First-principles data

Experiment gives unstrained Pt (Fm-3m) a plasma energy of 6.6 eV (300 K, infrared Drude fit).
Task: estimate the DFT (PBEsol) result for Pt (biaxial ε_∥ = -3%, (001) plane).
Answer: near-Fermi-level density of states (DOS, window half-width ≈ 0.2 eV) 1.712 states/eV per atom, mean Fermi speed 4.347 10⁵ m/s, Drude plasma energy ħω_p averaged over directions 9.092 eV, unscreened plasma energy in the basal plane 9.189 eV, intraband plasma frequency ω_p (E ∥ c) 8.895 eV and directionally averaged resistivity–mean free path product 3.507 10⁻¹⁶ Ω m²